DFT results

Al$_{4}$Co$_{5}$Mn [P4/mmm], (001) surface, slab: large by r²SCAN => ΔE_F* (r2SCAN) -2.239 eV
dizirconium silicide (Zr$_{2}$Si) [I4/mcm], (211) surface by GGA-PBEsol => workfunction 4.07 eV
As$_{3}$GePd$_{4}$ [Pm] by r²SCAN => V/N 17.0 Å³ per atom
Cl$_{2}$O$_{11}$Te$_{6}$ [Cmcm], Cl self-interstitial (Cl$_{i}$) by the study of a defect in DD-RSH-CAM (with r2SCAN+rVV10's lattice and size correction) => donor level below the CBM (DD-RSH-CAM) 3.30 eV, DD-RSH-CAM acceptor transition level of the defect relative to the valence band maximum 1.67 eV
CrB-type NiZr, (010) surface by r²SCAN => r2SCAN E$_{ads}$(NH$_{3}$, molecular) -1.03 eV
AgGa$_{2}$Mg$_{5}$ [I4/mcm] by r²SCAN => V/N 19.8 Å³ per atom
YAl31C16Se8S8 [P1] by r²SCAN => density 3.24 g/cc, signed distance to the hull of all other phases (positive above) 55 meV per atom, cohesive energy per atom 5.03 eV per atom
Pt$_{3}$Sn$_{2}$ [Cmcm], (110) surface by r²SCAN => E$_{surf}$ 1.05 J/m²
CoGa$_{4}$ [R-3m] by r2SCAN+rVV10 => E$_{f}$ -0.07 eV per atom
C$_{4}$HfZr$_{4}$ [C2/m] by r²SCAN => E$_{f}$ -0.96 eV per atom
Pb$_{3}$Se$_{2}$Te [P-3m1] by HSE => calculated bandgap 0.89 eV
O$_{31}$SeSn$_{16}$ [Fmm2], (110) surface by r²SCAN => E$_{surf}$ 1.52 J/m²
NaSb$_{4}$Te$_{7}$ [P-3m1] by r2SCAN+rVV10 => surface energy for the energetically favored orientation and termination 0.16 J/m², electron work function for the energetically most favorable surface orientation and termination 4.89 eV
CsGdTe$_{3}$Zn [Cmcm], (010) surface by r2SCAN+rVV10 => EA (semi-local DFT) 1.24 eV, semilocal IP 2.92 eV
BiRhTe [P2$_{1}$3] by r2SCAN+rVV10 => density 10.42 g/cc, signed distance to the hull of all other phases (positive above) -79 meV per atom, cohesive energy per atom 4.03 eV per atom; vs expt.: BiRhTe (pyrite type): density = 10.61 g/cm³ (298 K, X-ray density)
trirutile-type magnesium tantalate, W replacing Ta (W$_{Ta}$) by the study of a defect in HSE06 (in r2SCAN's lattice) => acceptor transition level of the defect above the valence band maximum (HSE06) 3.58 eV, ionisation energy of the defect's deepest level with respect to the nearer band edge (HSE06) 1.33 eV, HSE06 dopant donor ionization energy E$_{C}$ − E$_{D}$ 1.33 eV
B$_{2}$Ni$_{5}$Pr [P4/mmm] by r²SCAN (remark: 4f moments left out) => magnetization M 0.00 μB per atom
Ge$_{3}$Th$_{5}$ [P6$_{3}$/mcm], (0001) surface by r2SCAN+rVV10 => workfunction 3.01 eV
(1 1 0) CMn4 surface [Pm-3m] by r²SCAN => workfunction 3.81 eV
PrPt2 [Fd-3m] by r²SCAN => E$_{f}$ -1.11 eV per atom
GaHf$_{4}$Ni [P4/mcc], (100) surface by r²SCAN => E$_{surf}$ 2.05 J/m²
Co$_{14}$O$_{43}$Sr$_{21}$ [C2/m] by r²SCAN => density 5.33 g/cc
Au$_{3}$Ca$_{4}$Ga [Pmm2] by r²SCAN => magnetization M 0.00 μB per atom
NiP [Pbca], (010) surface, no spin by r²SCAN => E$_{surf}$ 0.95 J/m²
C$_{3}$La$_{2}$N$_{6}$ [C2/m] by r²SCAN => V/N 15.0 Å³ per atom
AsSeZr [Immm], (011) surface by r2SCAN+rVV10 => E$_{surf}$ 0.71 J/m²
Bi$_{4}$Rh$_{7}$S$_{4}$ [C2/m], (001) surface by r²SCAN => E$_{surf}$ 0.55 J/m²
Gd3(BO3)2F3 [C2/c], (20-1) surface by r²SCAN => E$_{surf}$ 0.92 J/m²
Pb15Zr16VO48 [P1], (111) surface by r²SCAN => E$_{surf}$ 0.85 J/m²
BaAl2Ge2 [I4/mmm] by r²SCAN => density 4.70 g/cc, signed distance to the hull of all other phases (positive above) 10 meV per atom, cohesive energy per atom 3.88 eV per atom, DOS at E$_{F}$ 0.18 per eV per atom
As$_{2}$Bi$_{4}$Se$_{3}$ [P-3m1], Mg replacing Bi (Mg$_{Bi}$) by derived from HSE06, and from a hydrogen-like model (on r2SCAN+rVV10's band mass), and from the study of a defect (r2SCAN+rVV10, against HSE06's band edges) => ionized Mg impurity formation energy for E$_{F}$ at the top of the valence band 1.06 eV
Na$_{2}$O$_{7}$Se$_{2}$ [P-1], (101) surface by r²SCAN => E$_{surf}$ 0.22 J/m²